Simulation summary

According to PBEsol+D3, a nanosheet of In3GaSe4 (indium gallium selenide) (P21/m) (1 layer) (remark: doubtful) has an EA of 4.49 eV.
At the PBE+D3(BJ) level, a nanosheet of Pd3P2S8 (P-3m1) (1 layer) shows an EA of 4.57 eV.
At the AM05 level, the (10-10) surface of CrF3 (R-3c) (7.1 Å film) shows an EA of 5.86 eV.
According to LDA, the (100) surface of O'3-NaNiO2 (C2/m) (5.0 Å film) has an EA of 6.58 eV.
At the PBE+D3(BJ) level, a nanosheet of Janus SnSSe (P3m1) (2 layers) (remark: doubtful) shows an EA of 5.07 eV.
At the rev-vdW-DF2 level, a sheet of H2CdO2 (P-3m1) (1 layer) shows an EA of 2.50 eV.
At the r2SCAN level, a nanosheet of Bi2Te3 (bismuth telluride) (R-3m) (2 layers) shows an EA of 4.30 eV. Experimentally, Bi2Te3 (R-3m) has an electron affinity of 5.2 eV.
According to HSE06, a (010)-oriented surface of Sc3In2GaN6 (scandium indium gallium nitride) (C2/m) (14.4 Å film) has an EA of 2.85 eV.
According to PBEsol, a (100)-oriented surface of double perovskite ReSr2LiO6 (I4/m) (8.3 Å film) has an EA of 4.91 eV.
At the PBE level, the (001) surface of Hg3O2Cl2 (P21/c) (9.6 Å film) (remark: doubtful: the cells may differ in a second way, such as a distortion that only some of them made, so their differences needn't come from the stated change) shows an EA of 5.25 eV.
According to PBE, a nanosheet of Sc4SeS5 (remark: doubtful) has an EA of 5.21 eV.
According to PBE, a (10-10)-oriented surface of TiSiC2 (P63mc) (5.6 Å film) has an EA of 4.26 eV.